DFT results

surface-fluorinated monoclinic HfO$_2$($\bar{1}$11) (F areal density 18.3 nm⁻²), one impact of a neutral 5 eV H atom, incident along the normal, aimed at a point 0.1 Å from the highest Hf atom, on a line that passes 0.54 Å from F 1.8 Å above the top and 0.10 Å from Hf at the top, slab at 0 K, depths below the host's highest atom, negative above it
functional: r2SCAN molecular dynamics
remark: the total energy wasn't well conserved; one trajectory, not a mean
substrate kinetic energy E$_k$ at 81.8 fs: 0.23 eV

adsorbate-free Pt(111), one impact of a neutral 6.8 eV Xe atom, incident at 30° from the normal, on a line that passes 1.11 Å from Pt at the top and 1.77 Å from Pt at the top, slab at 0 K, depths below the host's highest atom, negative above it
functional: r2SCAN molecular dynamics
remark: one trajectory, not a mean
substrate kinetic energy E$_k$ at 159.7 fs: 2.13 eV
substrate kinetic energy E$_k$ at 201.7 fs: 2.03 eV
substrate kinetic energy E$_k$ at 237.7 fs: 1.51 eV
substrate kinetic energy E$_k$ at 309.7 fs: 1.75 eV
substrate kinetic energy E$_k$ at 345.7 fs: 2.22 eV
substrate kinetic energy E$_k$ at 387.7 fs: 2.51 eV

adsorbate-free W(100), one impact of a neutral 8 eV He atom, incident along the normal, on a line that passes 0.46 Å from W at the top and 1.80 Å from W 1.5 Å below the top, slab at 0 K, depths below the host's highest atom, negative above it
functional: r2SCAN molecular dynamics
remark: one trajectory, not a mean
substrate kinetic energy E$_k$ at 0.7 fs: 0.00 eV
substrate kinetic energy E$_k$ at 4 fs: 0.00 eV
substrate kinetic energy E$_k$ at 7.3 fs: 0.00 eV
substrate kinetic energy E$_k$ at 10.7 fs: 0.00 eV
substrate kinetic energy E$_k$ at 13.7 fs: 0.10 eV
substrate kinetic energy E$_k$ at 16.4 fs: 0.40 eV

bare Si(100), with buckled dimers (p(2×2)), one impact of a neutral 50 eV Ar atom, incident at 75° from the normal, on a line that passes 1.56 Å from Si at the top and 1.55 Å from Si 0.7 Å below the top, slab at 0 K, depths below the host's highest atom, negative above it
functional: r2SCAN molecular dynamics
remark: one trajectory, not a mean
substrate kinetic energy E$_k$ at 0.8 fs: 0.00 eV
substrate kinetic energy E$_k$ at 5 fs: 0.00 eV
substrate kinetic energy E$_k$ at 9.2 fs: 0.00 eV
substrate kinetic energy E$_k$ at 13.4 fs: 0.00 eV
substrate kinetic energy E$_k$ at 17.6 fs: 0.00 eV
substrate kinetic energy E$_k$ at 21.7 fs: 0.00 eV

graphite (0001) substrate, one impact of a neutral 5 eV Ar atom, incident at 60° from the normal, on a line that passes 1.42 Å from C at the top and 1.17 Å from C at the top, slab at 0 K, depths below the host's highest atom, negative above it
functional: r2SCAN molecular dynamics
remark: the total energy wasn't well conserved; one trajectory, not a mean
substrate kinetic energy E$_k$ at 207.9 fs: 0.94 eV

adsorbate-free Mo(110), one impact of a neutral 35 eV Ar atom, incident along the normal, on a line that passes 0.87 Å from Mo at the top and 0.84 Å from Mo 2.1 Å below the top, slab at 0 K, depths below the host's highest atom, negative above it
functional: r2SCAN molecular dynamics
remark: one trajectory, not a mean
substrate kinetic energy E$_k$ at 1 fs: 0.00 eV
substrate kinetic energy E$_k$ at 6 fs: 0.00 eV
substrate kinetic energy E$_k$ at 11 fs: 0.00 eV
substrate kinetic energy E$_k$ at 16 fs: 0.00 eV
substrate kinetic energy E$_k$ at 21.3 fs: 0.17 eV
substrate kinetic energy E$_k$ at 26.4 fs: 4.45 eV